{"compound": "CHCHCHCHC adsorbed on the Al/Ir-terminated IrAl(110) surface", "method": "rev-vdW-DF2", "shortest interfacial C–Al bond, adsorbate C to surface Al [angstrom]": 1.94, "shortest interfacial C–Ir bond, adsorbate C to surface Ir [angstrom]": 2.04, "longest carbon-carbon bond length in the adsorbate [angstrom]": 1.48, "d_C–H of the adsorbed species [angstrom]": 1.10}